compound  space group  system  method  result
Bi4Sb2Se3  P-3m1  -  PBEsol+D3(BJ)  cell volume per atom 28.0 Å3/atom
M'-type YTaO4  -  -1% biaxial strain in the (010) plane  r²SCAN  static dielectric constant ε0 15.4